First-principles data

We ran r2SCAN+rVV10 on Sn3TeS5 (I2_12_12_1) and found that its net spin moment is 0.00 Bohr magnetons per atom. When Pt2Au2Be (P6_3/mmc) is calculated with DFT (r2SCAN), the net spin moment is 0.00 Bohr magnetons per atom. When Zr4P3Te (P-6m2) (spin-orbit: if heavy) is calculated with Ziman's formula (on r2SCAN's electron-phonon coupling, with PBEsol's spin-orbit correction), the relative increase in electron-phonon resistivity with temperature at 300 K in r²SCAN (spin-orbit correction included, if any) is 0.373 % per K. We ran r2SCAN+rVV10 on PrSb3S6 (P2_1/m) and found that its theoretical density is 4.59 g/cm3 and its energy relative to competing phases is 2 meV per atom. We ran DFT (r2SCAN) on Pd3RuO8 (R-3m) and found that its ΔH_f is -0.54 eV atom⁻¹. When La2S3 (Pnma) is calculated with hybrid DFT (HSE06), the calculated smallest valence-to-conduction band separation at the same k-point is 1.72 eV and the bandgap calculated with spin–orbit coupling (SOC) is 1.68 eV. Measurements on La2S3 (phase not stated) find a band gap of 2.91 eV. Measurements on La2S3 (γ, Th3P4-defect structure, I-43d) find an optical gap of 2.8 eV. We ran DD-r2SCANH with spin-orbit coupling on Li3CdZn2In3As3P3 (Pmm2) and found that its calculated E_gap is 0.97 eV. When Ga3S4 (Fd-3m) (spin-orbit: if heavy) is calculated with DFT (r2SCAN), the ω_log (r2SCAN, with any SOC correction) is 17.7 meV, the r2SCAN London penetration depth λ_L in the clean limit, including any SOC correction is 58 nm, the clean-limit coherence length (r2SCAN, with any SOC correction) is 400 nm, the r2SCAN pairing gap variation over the Fermi surface, with spin-orbit correction if any is 36 % and the λ_ep⟨(ħω)²⟩ in r²SCAN, including any correction for spin–orbit coupling is 320 meV². We ran r2SCAN+rVV10 on the (001) NOF3 surface (P2_1/c) and found that its E_surf is 0.09 J m⁻². When the (021) Sr6Ge5N2 surface (Pmmn) is calculated with r2SCAN+rVV10, the E_vac − E_F is 2.93 eV. When WSi4As2P4 (P-6m2) is calculated with rev-vdW-DF2, the theoretical density is 4.25 g/cm3 and the energy relative to competing phases is 33 meV per atom. When ZrNb2C3 (C2/m) is calculated with DFT (r2SCAN), the net spin moment is 0.00 Bohr magnetons per atom. When Ag2O3 (Fdd2) is calculated with r2SCAN+rVV10, the net spin moment is 0.00 Bohr magnetons per atom. When the (100) surface of Nb7Bi (Im-3m) is calculated with DFT (r2SCAN), the E_surf is 2.01 J m⁻². We ran r2SCAN, from the optical spectrum on TaMo (Pm-3m) (wavelength: 633, thickness: 10) and found that its plasma frequency of the Drude term is 8.05 eV. We ran DFT (r2SCAN) on the (01-12) surface of TlPbZrNbO6 (R3m) and found that its E_surf is 0.81 J m⁻².